Computed values

We ran transition-state theory on r²SCAN+rVV10 on the reaction [C4H10O3P]H* + MoO2Cl2 → [C4H10O3P]MoOCl2(OH)* at a full inhibitor layer of butylphosphonic acid (bound by BuPO3H2 → PC4H10O3* + ½ H2; 5.7 per nm²) on clean Ru(0001) surface (1.57 nm² cell, gas at 10 Pa) (remark: not checked against measurements; an inhibitor lifts off the surface, over an unknown barrier; an unconfirmed saddle; its electronic state is in doubt; the adsorbed precursor is ionized, so this holds only at about one per cell; the reference layer relaxed to a lower form; with estimated vibrations) and found that its log10 of the prefactor of the reaction from the adsorbed state in s⁻¹ at 400 °C is 12.3 and its base-10 logarithm of the unimolecular rate constant from the adsorbed state in s⁻¹ at 400 °C is 1.6.
We ran RPBE//r²SCAN+rVV10 on a rearranged form of amorphous Al2O3 with OH, after adsorbing 7.2 HF per nm² (1.11 nm² cell) (remark: a rebuilt layer, which a real surface needn't reach; one patch of a glass that a learned potential made) and found that its ΔE_vac vs. the unmodified surface (referenced to the potential deep in the slab) is 1.58 eV.
When TaF5 + SiH2I2 → TaF4I + SiH2FI (gas-phase ligand exchange) is calculated with ωB97M-V//ωB97X-D3(BJ) (remark: not checked against measurements), the enthalpy of reaction at 298 K is -4.1 kJ/mol, the reaction Gibbs energy ΔrG at 100 °C and 1 bar is -9.0 kJ/mol, the reaction Gibbs energy ΔrG at 200 °C and 1 bar is -10.3 kJ/mol, the reaction Gibbs energy ΔrG at 300 °C and 1 bar is -11.5 kJ/mol and the reaction Gibbs energy ΔrG at 400 °C and 1 bar is -12.7 kJ/mol.
We ran RPBE//rev-vdW-DF2 on Al(CH3) overlayer on Cu(111) (0.9 nm² cell) (remark: not checked against measurements; the surface itself rearranges; at best metastable in rev-vdW-DF2) and found that its average formation energy per adsorbate at a coverage of 12.2 nm⁻², relative to bulk Al and gas-phase CH4 and H2 is 1.18 eV.
We ran r²SCAN+rVV10 on Sn-doped polar orthorhombic (Pca2_1) ZrO2 with Sn on 6.25% of the cation sites and uncompensated vacancies on 3.12% of the O sites (stress-free, one quasi-random Zr30Sn2O62 cell) (remark: not checked against measurements) and found that its bulk modulus (Voigt–Reuss–Hill average) is 185 GPa and its shear modulus G (VRH) is 97 GPa.
We ran r²SCAN+rVV10 on the reaction H* + H* → H2(g) (recombinative desorption) with one atom from each of two neighbouring top atoms that aren't dimerised (SiH-H and SiH-H) on H-passivated Si(001)-(2×1) with +1.5% biaxial in-plane strain (2.44 nm² cell) (remark: this method missed its lab check on barriers; a lower path may exist) and found that its energy barrier is 2.70 eV and its Eb,rev referenced to the adsorbed products is 2.48 eV.
When the gas-phase reaction HfH4 → HfH3 + H is calculated with a collision-limit estimate on PBE0-D3(BJ) (remark: not checked against measurements), the upper limit of log10 k∞ (k∞ in s⁻¹) at 200 °C is -17.9, the upper limit of log10 k∞ (k∞ in s⁻¹) at 300 °C is -11.8 and the upper limit of log10 k∞ (k∞ in s⁻¹) at 400 °C is -7.5.
When Sn_Ga defect in a free-standing GaTe monolayer is calculated with HSE06 (remark: such sites, shapes and spins missed their lab check), the total magnetic moment (spin only) in charge state -1 is 0.0 Bohr magnetons, the nearest-neighbor distance of the Sn atom (to Ga) in the -1 charge state is 2.73 Å and the q_Bader(Sn), charge state -1 is 0.55 e.
We ran r2SCAN on the Σ17 (223)[1-10] symmetric tilt grain boundary in CsCl-type RuAl (remark: not checked against measurements) and found that its work of separation is 4.16 J m-2.
When the perovskite modification of BiScO3 (stress-free, space group R3c, pseudocubic axes a ≤ b ≤ c) is calculated with PBEsol (remark: the same calculation in PBEsol on the r2SCAN+rVV10 structure missed its lab check), the a-axis high-frequency permittivity ε∞ is 6.19, the optical dielectric constant along the b axis is 6.19 and the ε∞ (E ∥ c) is 6.19.
We ran PBE0-D3(BJ)/SMD//B3LYP-D4 on HF2⁻-induced splitting of Ge(SiH3)(OH)2-SiH3 (SiGe model cluster) at its Ge–Si bond under aqueous conditions (2 further explicit waters, etchant at 1 mol/L, an alternative to the lowest path found, associative path) (remark: this method missed its lab check; ωB97M-V's barriers for Ge and SiGe are far above those from measured etch rates) and found that its overall free-energy barrier ΔG‡ (25 °C, largest climb from the reactants or any earlier minimum) is 129.0 kJ/mol.
When the aqueous-phase transformation of the distorted octahedral complex [MgF(OH)(H2O)4] into the trigonal bipyramidal complex [MgF(OH)(H2O)3] (both singlets) (balanced by liquid water) is calculated with LC-ωPBE-D3(BJ)/SMD//B3LYP-D4 with no outer waters (remark: not checked against measurements), the standard Gibbs energy change at 25 °C is -10.0 kJ/mol.
When an isolated neutral Ca–Xe atom pair (lowest electronic state found, relative to the separate atoms) is calculated with scalar-relativistic PBE0 (remark: not checked against measurements), the two-body interaction energy at 1.2 Å separation is 96.20 eV, the two-body interaction energy at 1.3 Å separation is 69.06 eV, the two-body interaction energy at 1.4 Å separation is 50.45 eV, the two-body interaction energy at 1.5 Å separation is 36.88 eV, the two-body interaction energy at 1.6 Å separation is 26.82 eV and the two-body interaction energy at 1.8 Å separation is 14.34 eV.
When an isolated 1.02 nm thick (100) slab of scandium trialuminide (space group Pm-3m) (5 atomic layers, both faces Al-terminated, with 6 Cl atoms/nm² adsorbed in an ordered layer on the top face) is calculated with r2SCAN, the Cl height above the topmost atom of the film is 1.91 Å and the shortest Cl(ads)–Al interatomic distance is 2.39 Å.
We ran harmonic transition-state theory on rev-vdW-DF2 on *CH3N(CH2)CH3 → *CH3N(CH)CH3 + *H over Rh(111) (remark: this method missed its lab check on barriers) and found that its log10 kf(200 °C) in s⁻¹ is 9.8, its log10 kf(300 °C) in s⁻¹ is 10.4, its log10 kf(400 °C) in s⁻¹ is 10.7 and its 300 °C reverse rate constant per site at unit coverages, log10(k/s⁻¹) is 7.5.
When an isolated neutral Sb–Ba atom pair (lowest electronic state found, the interaction energy over the bare nuclei's repulsion) is calculated with scalar-relativistic r²SCAN (remark: not checked against measurements), the screening function Φ(R = 0.35 Å) is 0.0863, the screening function Φ(R = 0.4 Å) is 0.0689, the screening function Φ(R = 0.45 Å) is 0.0556, the screening function Φ(R = 0.5 Å) is 0.0454, the screening function Φ(R = 0.6 Å) is 0.0301 and the screening function Φ(R = 0.7 Å) is 0.0210.